{"compound": "Ir6NiGa5", "space_group": "Immm", "system": "(001) surface, 6.4 Å film", "method": "HSE", "electronic density of states near the Fermi level (within about 0.2 eV) [states/eV per atom]": 0.435, "degree of spin polarisation around EF [%]": 5.44, "maximum site-projected spin moment [μ_B]": 1.283}
{"compound": "Ni2CuIn2", "system": "(11-20) film, about 8 Å thick (on the ordered crystal's own axes), with Sn for the outermost In", "method": "BLYP", "electronic density of states near the Fermi level (within about 0.2 eV) [states/eV per atom]": 0.661}
{"compound": "InRh3Mg2", "space_group": "P4/mmm, tetragonal", "method": "GGA-PBEsol", "electronic density of states near the Fermi level (within about 0.2 eV) [states/eV per atom]": 0.452}
{"compound": "Co2Ir3Ru2", "space_group": "C2/m, monoclinic", "system": "(100)-oriented surface, film thickness 8.7 Å", "method": "GGA-PBEsol", "electronic density of states near the Fermi level (within about 0.2 eV) [states/eV per atom]": 1.342, "degree of spin polarisation around EF [%]": -11.49, "maximum site-projected spin moment [μ_B]": 1.637}
{"compound": "ZnLa2Ca", "space_group": "P4mm, tetragonal", "system": "(110)-oriented surface, film thickness 7.7 Å", "method": "r²SCAN", "electronic density of states near the Fermi level (within about 0.2 eV) [states/eV per atom]": 1.090}
{"compound": "Ga2Ta4N", "space_group": "Pbam, orthorhombic", "system": "(100)-oriented surface, film thickness 10.8 Å", "method": "r²SCAN+SOC", "electronic density of states near the Fermi level (within about 0.2 eV) [states/eV per atom]": 0.572}
{"compound": "Pd5Sc4Y", "space_group": "P4/mmm, tetragonal", "system": "(101)-oriented surface, film thickness 13.0 Å", "method": "HSE", "electronic density of states near the Fermi level (within about 0.2 eV) [states/eV per atom]": 0.454}
{"compound": "Mo2WTa", "space_group": "Immm, orthorhombic", "method": "r²SCAN+SOC", "electronic density of states near the Fermi level (within about 0.2 eV) [states/eV per atom]": 0.387, "Fermi velocity averaged over the Fermi surface [10⁵ m/s]": 7.555}
{"compound": "RhRuZrHf", "space_group": "F-43m, cubic", "method": "HLE17", "electronic density of states near the Fermi level (within about 0.2 eV) [states/eV per atom]": 0.785}
{"compound": "Ni5Si", "space_group": "Pmmn", "system": "(010) surface, 10.9 Å film", "method": "MS-PBEl", "electronic density of states near the Fermi level (within about 0.2 eV) [states/eV per atom]": 0.725, "degree of spin polarisation around EF [%]": -50.02, "maximum site-projected spin moment [μ_B]": 0.528}
{"compound": "Al7Ag3", "space_group": "C2/m, monoclinic", "method": "LDA", "electronic density of states near the Fermi level (within about 0.2 eV) [states/eV per atom]": 0.321}
{"compound": "CoNi2Al4", "space_group": "R-3m", "system": "(0001) surface, 6.5 Å film", "method": "GGA-PBEsol", "electronic density of states near the Fermi level (within about 0.2 eV) [states/eV per atom]": 0.273}